Simulation summary

- cubic NiSiAs in F4̄3m, tin incorporated on the silicon sublattice, site fraction 1/8: optB88-vdW (remark: doubtful: it includes the strain energy of another functional's geometry) substitutional energy 0.3 eV
- hexagonal ZrWS₄ in P6̄m2, indium incorporated on the zirconium sublattice, site fraction 1/4: DFT-LDA (remark: doubtful: it includes the strain energy of another functional's geometry) substitutional energy 3.9 eV
- rhombohedral Ru₄GeSi₃ in R3, aluminum incorporated on the germanium sublattice, site fraction 1/4: PET-OMAD-S+D3(BJ) (machine-learned potential) substitutional energy -0.5 eV
- rhombohedral Al₇P₂As₅ in R3m, beryllium incorporated on the aluminum sublattice (site 1 of 7), site fraction 1/21: GGA-PBE substitutional energy 1.5 eV
- orthorhombic Sn₃GeO₈ in Immm, nitrogen incorporated on the oxygen sublattice (site 3 of 3), site fraction 1/16: GGA-PBEsol substitutional energy 4.4 eV
- trigonal MgCdPI in P3m1, sulfur incorporated on the phosphorus sublattice, at a (0001) biaxial strain of -1% (ordered structure's axes), site fraction 1/9: DFT-LDA (remark: doubtful: it includes the strain energy of another functional's geometry) substitutional energy -0.6 eV
- triclinic InGa₄Al₂Sb₇ in P1, zinc incorporated on the aluminum sublattice (site 2 of 2), site fraction 1/4: GGA-PBE substitutional energy 0.4 eV
- trigonal Sn₃Ge₂Si in P3m1, antimony incorporated on the silicon sublattice, site fraction 1/4: LAK (remark: doubtful: it includes the strain energy of another functional's geometry) substitutional energy 0.0 eV
- rhombohedral GaAlO₃ in R32, lead incorporated on the aluminum sublattice, site fraction 1/8: MACE-MPA-0 (machine-learned potential) substitutional energy 7.3 eV
- cubic Ag₂Cu₃Se₄ in P4̄3m, magnesium incorporated on the silver sublattice (site 1 of 2), site fraction 1/8: MACE-MPA-0 (machine-learned potential) substitutional energy -2.4 eV
- rhombohedral HfTi₃C₃N in R3m, tungsten incorporated on the titanium sublattice (site 2 of 3), site fraction 1/12: GGA-PBEsol substitutional energy 1.3 eV
- trigonal In₂AlN₃ in P3m1, silicon incorporated on the aluminum sublattice, site fraction 1/4: GGA-PBEsol substitutional energy 1.3 eV